Simulation summary

r2SCAN predicts that monoclinic TiBaAs2 (P2_1/m) has a mean atomic volume of 27 Å^3/atom.
r2SCAN gives Rb2HgSn (Cmcm) a mean atomic volume of 42 Å^3/atom.
r2SCAN gives monoclinic Sn2Si (P2_1/c) a mean atomic volume of 30 Å^3/atom.
r2SCAN+rVV10 predicts that LaMgGaTe4 (Ama2) has a mean atomic volume of 32 Å^3/atom.
r2SCAN gives trigonal W3Nb3CaNaO18 (P-3m1) a mean atomic volume of 14 Å^3/atom.
r2SCAN predicts that monoclinic Ni2NbTi (Pm) has a mean atomic volume of 14 Å^3/atom.
r2SCAN gives tetragonal MnErSi (P4/nmm) a mean atomic volume of 19 Å^3/atom.
r2SCAN predicts that CoIr (P-6m2) has a mean atomic volume of 13 Å^3/atom.